Compound & Symmetry & System & Theory & Result \\
\hline
MgSn(PO4)2 & C2/m & at 600 K & r2SCAN & grain-interior phonon thermal conductivity parallel to a at 100 nm grain size 3.1 W m⁻¹ K⁻¹; lattice contribution to the thermal conductivity along b within one grain of size 100 nm 4.3 W m⁻¹ K⁻¹; single-grain lattice thermal conductivity κ_l (c axis, 100 nm grain) 2.2 W m⁻¹ K⁻¹ \\
HoCuGe (holmium copper germanide) & P6_3/mmc & conduction electrons & HSE06 & (S²σ/τ)_max at room temperature 3.1 ×10¹⁰ W/(m K² s); (S²σ/τ)_max at T = 600 K 13 ×10¹⁰ W/(m K² s); (S²σ/τ)_max at T = 900 K 26 ×10¹⁰ W/(m K² s) \\
SrCa4P8 & C2/m & - & r2SCAN & high-frequency relative permittivity 8.28; lattice contribution to the permittivity ε_latt 6.80; refractive index 2.88; Δn 0.095; reflectance R (hν < E_g) 0.234; electronic polarisability 50.8 Å³ per formula unit \\
NbPSe & Immm & - & r2SCAN & dimensionless electron–phonon coupling (EPC) strength λ 0.42; Σλ_ν/λ for the three lowest phonon branches (ν = 1–3) 23 %; T_c 0.60 K; anisotropic T_c 1.1 K; McMillan T_c 0.70 K; Allen–Dynes T_c 0.71 K \\
KAg2IrCl6 & R-3 & - & r2SCAN+rVV10 & mean force-constant self-term for K 32 N/m; mean force-constant self-term for Ag 41 N/m; mean force-constant self-term for Ir 377 N/m; mean force-constant self-term for Cl 93 N/m \\
ZnSiF6 & R-3 & - & r2SCAN & per cent change in a-axis length for a unit-cell volume change of 1 per cent 0.51; relative change in cell parameter c (%) for a relative volume change of 1% -0.01 \\
Ca3(BO3)As & P6_3/mmc & free holes & HSE06 + spin-orbit coupling & Seebeck coefficient S at T = 600 K and doping concentration 1e+18 cm⁻³ 738 μV/K; Seebeck coefficient S at T = 600 K and doping concentration 1e+19 cm⁻³ 541 μV/K; Seebeck coefficient S at T = 600 K and doping concentration 1e+20 cm⁻³ 351 μV/K; Seebeck coefficient S at T = 600 K and doping concentration 1e+21 cm⁻³ 193 μV/K \\
CuScS2 (copper scandium sulfide) & P3m1 & free holes & HSE06 + spin-orbit coupling & Seebeck coefficient S at T = 600 K and doping concentration 1e+18 cm⁻³ 669 μV/K; Seebeck coefficient S at T = 600 K and doping concentration 1e+19 cm⁻³ 470 μV/K; Seebeck coefficient S at T = 600 K and doping concentration 1e+20 cm⁻³ 274 μV/K; Seebeck coefficient S at T = 600 K and doping concentration 1e+21 cm⁻³ 102 μV/K \\